When K₂VCl₃F (Immm) is calculated with hybrid DFT (HSE06) (remark: not the ground state), the magnetization M is 0.4 μB/atom.

We ran OFR2 on CoPt₇ (Fm3̄m) and found that its magnetization M is 0.5 μB/atom.

When the (11-20) surface of CsInVCl6 (P312) (13.0 Å film) is calculated with HISS (remark: not the ground state), the magnetization M is 0.3 μB/atom.

We ran DFT (r2SCAN) on the (110) surface of ZrTi2Fe3 (P4/mmm) (8.4 Å film) (remark: doubtful) and found that its magnetization M is 0.4 μB/atom.

When the LuFeNO(110) surface (P4/mmm) (d_slab = 4.6 Å) is calculated with DFT (r2SCAN), the magnetization M is 1.0 μB/atom.

When a (001) film of BaY₃Ru (approximately 13 Å thick, indexed in the ordered unit cell, with La on the outermost Ba sites) is calculated with DFT (PBEsol), the magnetization M is 0.2 μB/atom.

When the (100) surface of CaFeNiSi2 (I-4m2) (9.7 Å film) is calculated with hybrid DFT (HSE06), the magnetization M is 0.5 μB/atom.

We ran DFT (PBEsol) on the TiFe₂Rh(110) surface (F4̄3m) (d_slab = 4.2 Å) (remark: doubtful) and found that its magnetization M is 1.1 μB/atom.

When the TaVCrC₂(112̄0) surface (R3m) (d_slab = 5.9 Å) is calculated with DFT (PBEsol), the magnetization M is 0.2 μB/atom.

When the (001) surface of MnFe3Ni2 (C2/m) (15.6 Å film) is calculated with DFT (PBEsol) (remark: doubtful), the magnetization M is 1.3 μB/atom.

We ran DFT (LDA) on the VSnS₄(001) surface (P2₁/c) (d_slab = 6.2 Å) and found that its magnetization M is 0.2 μB/atom.

When BaAgVTe3 (P21/m) is calculated with DFT (PBEsol), the magnetization M is 0.3 μB/atom.